Simulation summary

orthorhombic Mo2C (Pbcn), Sb in solid solution, rich limits from the elemental reference phases or the onset of spontaneous vacancy formation, neglecting secondary compound phases
functional: optB86b-vdW on r²SCAN geometries
remark: the same calculation in r2SCAN missed its lab check; this route is in doubt
equilibrium activation energy of diffusion by Mo vacancies, from its most stable site (Mo-rich): 4.81 eV
equilibrium activation energy of diffusion by Mo vacancies, from its most stable site (C-rich): 4.53 eV

amorphous oxide with a metal composition of In:Ga:Zn = 1:1:4, O atom (bonded to 4 Zn; 3.97 Å from the defect) at interstitial H (charge -1; as a hydroxyl; nearest metals Zn at 2.5 Å, Zn at 2.5 Å, Zn at 2.5 Å, Zn at 2.8 Å and Ga at 3.2 Å)
functional: r2SCAN
remark: such values missed their lab check; a learned potential made the glass; it may ionize in a larger cell; metals trap two of the electrons, and in HSE06 such forms are almost never as stable as charge +1
quadrupole coupling C_Q of ¹⁷O: 3.87 MHz
field-gradient asymmetry η: 0.54

aminated m-HfO2(001) surface with bridging NH2 and bridging OH coverages of 3.8 and 3.8 nm⁻², respectively, C atom (bonded to 3 H and C; C-C 1.48 Å) of intact adsorbed acetylacetone (enol), areal coverage of 0.95 per square nanometer
functional: r²SCAN ΔSCF on r²SCAN+rVV10 geometries
remark: not checked against measurements; the surface is metastable, as it has a lower form; at best metastable, as a reacted form is lower
core-level C 1s binding-energy shift (relative to C bonded to 3 H and C in gaseous Hacac, 1.49 Å from its heavy neighbour): -0.18 eV
initial-state part of the C 1s shift (relative to C bonded to 3 H and C in gaseous Hacac, 1.49 Å from its heavy neighbour): 0.72 eV
final-state (screening) part of the C 1s shift (relative to C bonded to 3 H and C in gaseous Hacac, 1.49 Å from its heavy neighbour): -0.90 eV

adsorbed CH3NC(CH3)NCH2 on Al-terminated Ni2Al3(10-11)
functional: detailed balance with unit sticking on optB88-vdW//rev-vdW-DF2
remark: the same calculation in rev-vdW-DF2 missed its lab check on binding energies
log10 of the desorption rate constant in s⁻¹ (200 °C): -24.0
log10 of the desorption rate constant in s⁻¹ (300 °C): -16.4
log10 of the desorption rate constant in s⁻¹ (400 °C): -11.1

NH2 adsorbed on fluorinated monoclinic ZrO2(001), with 7.5 bridging F per nm², coverage 0.93 per nm², intact
functional: r²SCAN+rVV10
deformation energy of the surface: 0.18 eV
deformation energy of the adsorbate: 0.04 eV
interaction energy of the deformed adsorbate and surface: -1.48 eV
nonlocal dispersion term of the adsorption energy: -0.14 eV
zero-point energy change on adsorption: 0.12 eV
highest harmonic wavenumber of the adsorbate: 3520 cm-1

α-Al2O3 (R-3c), molybdenum-on-aluminum substitution, spin state with total moment 2 μB for defect charge -1 and 1 μB for defect charge -2
functional: HISS
remark: such values missed their lab check
emission width at 0 K (hole capture at charge -2): 0.72 eV

O vacancy with one H inside, in amorphous InSnO (cation ratio In:Sn = 9:1), avg. over sites
functional: HISS
remark: a learned potential made the glass; not checked against measurements; leaves out levels buried in the valence band, so may be too shallow; some of its traps are shallow in r2SCAN, and may ionise in a larger cell
filled Kohn-Sham defect level relative to the conduction band minimum (charge -1): -0.96 eV

adsorbed cyclo-CH2CH2CH2CH2CH2CH2 on the (111) surface of platinum
functional: rev-vdW-DF2
C-C bond length within the adsorbate: 1.53 Å

elementary step Si3H8* → SiH3SiH2* + SiH3* on the Si-terminated tetragonal MoSi2(112) slab bearing 2.4 (CH3)3CN species per nm², 1.65 nm² surface supercell
functional: rev-vdW-DF2
remark: not checked against measurements
reaction energy (each species adsorbed separately): -0.62 eV

β-Si3N4(0001) with NH2 at 6.0 × 10¹⁴ cm⁻² and NH at 6.0 × 10¹⁴ cm⁻², reaction N-H* + TiCp(NMe2)3 → N-Ti(C5H5)(NMe2)2* + HNMe2 (first ligand exchange), 1.50 nm² surface cell
functional: transition-state theory on r²SCAN+rVV10
remark: this method missed its lab check on barriers
log10 of the rate constant of crossing the barrier in s⁻¹ (from the adsorbed state, 100 °C): -7.7
log10 of the rate constant of crossing the barrier in s⁻¹ (from the adsorbed state, 200 °C): -3.6
log10 of the rate constant of crossing the barrier in s⁻¹ (from the adsorbed state, 300 °C): -0.9
log10 of the rate constant of crossing the barrier in s⁻¹ (from the adsorbed state, 400 °C): 1.0

reaction Ir(hfac)(CO)2(g) + 1/2 Si2H6(g) → Ir(s) + SiH3OC(CF3)(CHC(CF3)(O))(g) + 2 CO(g), hfac: hexafluoroacetylacetonate
functional: ωB97M(2) with measured sublimation enthalpies
remark: the same calculation in ωB97M-V missed its lab check
reaction enthalpy at 298 K: 0.78 eV

bare AlN(10-10) surface, band of the torsion of CH3 bonded to N (mixed with the motion of the slab's own bonds; 5 modes per cell) at the reacting site after the step Hf(NMe2)4 → Hf(NMe2)3* + NMe2*, 0.9 nm² supercell
functional: HSE06-D3(BJ)
remark: the product may have lower forms; less sure, as it couples to atoms that were held
harmonic wavenumber (intensity-weighted mean): 326 cm-1

amorphous In-Zn oxide (In:Zn = 1:3), Zn atom (bonded to 4 O; 3.06 Å from the defect) at interstitial H (charge -1; as H on metal; nearest metals Zn at 1.6 Å, Zn at 1.7 Å, Zn at 2.8 Å, Zn at 3.1 Å and Zn at 3.2 Å)
functional: LAK on r²SCAN geometries
remark: such values missed their lab check; a learned potential made the glass; usually not the lowest form at this charge; includes a lasting rearrangement of the glass
quadrupole coupling C_Q of ⁶⁷Zn: 25.0 MHz

BBr2 + GeH3Br abstraction channel of the gas-phase BBr3 + GeH3 reaction
functional: transition-state theory with Eckart tunneling on PW6B95-D3(BJ)//ωB97X-D3(BJ)
log10 of the rate constant in cm³ molecule⁻¹ s⁻¹ (100 °C, high-pressure limit): -21.8
log10 of the rate constant in cm³ molecule⁻¹ s⁻¹ (200 °C, high-pressure limit): -20.1
log10 of the rate constant in cm³ molecule⁻¹ s⁻¹ (300 °C, high-pressure limit): -18.9
log10 of the rate constant in cm³ molecule⁻¹ s⁻¹ (400 °C, high-pressure limit): -18.1

amorphous oxide with a metal composition of In:Ga:Zn = 2:1:3, O atom (bonded to 2 In and 2 Zn at 1.92 to 2.28 Å), no defects, quench #5
functional: LAK on r²SCAN geometries
remark: such values missed their lab check; a learned potential made the glass
quadrupole coupling C_Q of ¹⁷O: 1.96 MHz

GaN, manganese-silicon pair (Mn_Ga–Si_Ga), charge +1, spin 2, about Cs symmetry, nucleus: Mn with 4 N at 1.94 to 2.09 Å, part of the defect and with the most spin
functional: DD-PBE0 on HSE06 geometries
remark: not checked against measurements
quadrupole coupling eQVzz/h of ⁵⁵Mn: 46.4 MHz